Calculated properties

compound, functional, remark, result
a-Si0.58Al0.42O1.215N0.384, r2SCAN with HSE06's shift, a learned potential made the glass, calculated Tauc gap 5.47 eV; refractive index at 633 nm 1.696
amorphous Ge15S77Te8, r2SCAN with HSE06's shift, "a learned potential made the glass; this method failed a lab check: Tauc gap, between like materials", calculated Tauc gap 2.00 eV
a-(Ta2O5)0.78(La2O3)0.22, r2SCAN with HSE06's shift, a learned potential made the glass, calculated Tauc gap 4.81 eV; refractive index at 633 nm 2.081
a-(ZrO2)0.86(TiO2)0.14, r2SCAN with HSE06's shift, a learned potential made the glass, calculated Tauc gap 4.55 eV; refractive index at 633 nm 2.196
a-(TiO2)0.582(Al2O3)0.213(Ta2O5)0.206, r2SCAN with HSE06's shift, a learned potential made the glass, calculated Tauc gap 4.24 eV; refractive index at 633 nm 2.114
a-(Nb2O5)0.869(SiO2)0.131, r2SCAN with HSE06's shift, a learned potential made the glass, calculated Tauc gap 4.15 eV
amorphous Ga26Ge6Si6Se62, r2SCAN with HSE06's shift, "a learned potential made the glass; this method failed a lab check: Tauc gap, between like materials", calculated Tauc gap 2.02 eV
a-(Al2O3)0.274(HfO2)0.466(Ta2O5)0.096(TiO2)0.164, r2SCAN with HSE06's shift, a learned potential made the glass, calculated Tauc gap 4.34 eV; refractive index at 633 nm 1.993
amorphous Ta50Ti27Hf23 oxide, r2SCAN with HSE06's shift, a learned potential made the glass, calculated Tauc gap 4.34 eV; refractive index at 633 nm 2.192
a-(Al2O3)0.471(SrO)0.397(SiO2)0.132, r2SCAN with HSE06's shift, a learned potential made the glass, calculated Tauc gap 5.43 eV; refractive index at 633 nm 1.650
amorphous Ti71Zr29 oxide, r2SCAN with HSE06's shift, a learned potential made the glass, calculated Tauc gap 4.12 eV; refractive index at 633 nm 2.332
a-(B2O3)0.429(SiO2)0.429(ZrO2)0.143, r2SCAN with HSE06's shift, a learned potential made the glass, calculated Tauc gap 6.25 eV; refractive index at 633 nm 1.529
a-Ge24Sb38Se38, r2SCAN with HSE06's shift, "a learned potential made the glass; this method failed a lab check: Tauc gap, between like materials", calculated Tauc gap 0.602 eV
a-(La2O3)0.5(Ta2O5)0.5, r2SCAN with HSE06's shift, a learned potential made the glass, calculated Tauc gap 5.09 eV; refractive index at 633 nm 2.068
amorphous Al70Ta30 oxide, r2SCAN with HSE06's shift, a learned potential made the glass, calculated Tauc gap 4.97 eV; refractive index at 633 nm 1.844
a-(HfO2)0.693(Ta2O5)0.235(Al2O3)0.072, r2SCAN with HSE06's shift, a learned potential made the glass, calculated Tauc gap 4.87 eV; refractive index at 633 nm 2.055
a-(HfO2)0.5(TiO2)0.25(TeO2)0.25, r2SCAN with HSE06's shift, a learned potential made the glass, calculated Tauc gap 3.97 eV; refractive index at 633 nm 2.175
a-Si35Te48Se17, r2SCAN with HSE06's shift, "a learned potential made the glass; this method failed a lab check: Tauc gap, between like materials", calculated Tauc gap 1.40 eV
a-(ZrO2)0.817(Al2O3)0.107(Ta2O5)0.077, r2SCAN with HSE06's shift, a learned potential made the glass, calculated Tauc gap 5.00 eV; refractive index at 633 nm 2.116
a-(HfO2)0.6(SiO2)0.21(TiO2)0.1(BaO)0.09, r2SCAN with HSE06's shift, a learned potential made the glass, calculated Tauc gap 4.35 eV; refractive index at 633 nm 1.935
amorphous Si47B34P19 oxide, r2SCAN with HSE06's shift, a learned potential made the glass, calculated Tauc gap 7.53 eV; refractive index at 633 nm 1.471
amorphous Y80Ti20 oxide, r2SCAN with HSE06's shift, a learned potential made the glass, calculated Tauc gap 4.62 eV; refractive index at 633 nm 2.075
a-Si37Te40Se23, r2SCAN with HSE06's shift, "a learned potential made the glass; this method failed a lab check: Tauc gap, between like materials", calculated Tauc gap 1.49 eV
a-(BaO)0.565(HfO2)0.305(Ta2O5)0.13, r2SCAN with HSE06's shift, a learned potential made the glass, calculated Tauc gap 5.35 eV; refractive index at 633 nm 1.901
a-Si0.5Al0.3Ca0.1Mg0.1O1.004N0.43, r2SCAN with HSE06's shift, a learned potential made the glass, calculated Tauc gap 5.25 eV; refractive index at 633 nm 1.728
a-Ge9Si26Te37Se28, r2SCAN with HSE06's shift, "a learned potential made the glass; this method failed a lab check: Tauc gap, between like materials", calculated Tauc gap 1.26 eV
a-(Ta2O5)0.77(BaO)0.23, r2SCAN with HSE06's shift, a learned potential made the glass, calculated Tauc gap 4.60 eV; refractive index at 633 nm 2.084
a-Ge9Te71S20, r2SCAN with HSE06's shift, "a learned potential made the glass; this method failed a lab check: Tauc gap, between like materials", calculated Tauc gap 0.583 eV
a-(Ta2O5)0.361(SiO2)0.639, r2SCAN with HSE06's shift, a learned potential made the glass, calculated Tauc gap 5.07 eV; refractive index at 633 nm 1.779
amorphous Si40Hf35Zr25 oxynitride with 47% N, r2SCAN with HSE06's shift, a learned potential made the glass, calculated Tauc gap 3.50 eV; refractive index at 633 nm 2.220
non-crystalline Ge0.59W0.22Hf0.19O2.22, r2SCAN with HSE06's shift, a learned potential made the glass, calculated Tauc gap 4.56 eV; refractive index at 633 nm 1.751
a-Hf0.65Al0.35O0.912N0.608, r2SCAN with HSE06's shift, a learned potential made the glass, calculated Tauc gap 3.67 eV; refractive index at 633 nm 2.243